Calculated properties

[hybrid DFT (HSE06)] Mg2Mn2Al4Mo3O16 (P63mc, hexagonal): calculated direct gap Eg^dir = 2.00 eV, calculated band gap with SOC = 1.95 eV, ρ = 4.81 g/cm³, E_hull (compound itself excluded from the hull) = 49 meV per atom
[DFT (r2SCAN)] Be2GeSiP4 (I-4, tetragonal): shear modulus = 73 GPa, E = 175 GPa
[DFT (r2SCAN)] Zr7Se12 (P-31m, trigonal): second-largest principal plasma energy ħω_p as a fraction of the largest = 1, solar absorption efficiency of a flat surface = 65 %, luminous transmittance in daylight (10 nm film) = 38 %, quasi-static Q_LSPR (−ε1/ε2) at 633 nm = 0.00, R(633 nm) = 31 %, difference in %R between polarizations (λ = 633 nm) = 9 points
[hybrid DFT (HSE06)] CsTl4InAl4Ge5O20 (P-4, tetragonal): electronic contribution to the dielectric constant = 2.73, frequency of the lowest Γ-point optical mode = 20 cm-1, highest Γ-point phonon frequency including LO–TO splitting = 963 cm-1
[r²SCAN+U] MnMo2O4 (Fd-3m, cubic): formation energy = -2.0 eV/atom
[DFT (r2SCAN)] DyYbMg4Cd2 (P-4m2, tetragonal) (remark: 4f moments left out): magnetic moment per atom = 0.0 μB per atom
[DFT (r2SCAN)] FeNi2Cu (P4/mmm, tetragonal): K0 = 195 GPa
[DFT (r2SCAN)] TlIn2S4 (Fd-3m, cubic): shear modulus = 12 GPa, E = 32 GPa
[B3LYP, of the electrons alone, at long wavelengths] Zn3BeSe4 (P-43m): birefringence δ = 0.000, refractive index (RI) = 2.445
[strained cells' stresses (r²SCAN+rVV10)] ordered Mg0.75Cd0.25Sb2 (C222, orthorhombic), temperature: 600, bands: hse06, carriers: holes, doping: 19: longitudinal elastic constant cl (input to AMSET) = 54 GPa
[a photodiode's simulation (drift-diffusion, with HSE06's gap and carriers and r²SCAN's spectrum)] In3Ga4Sb3Te6 (F222, orthorhombic), wavelength: 850, thickness: 800, diameter: 10, bias: 2.8, gap: HSE06, bands: hse06: quantum efficiency under 850 nm illumination = 95 %, saturation current density J_sat = 15290.4 A/cm²
[DFT (r2SCAN)] Cu5Ga2Al3O10 (R-3m, rhombohedral): static k value = 9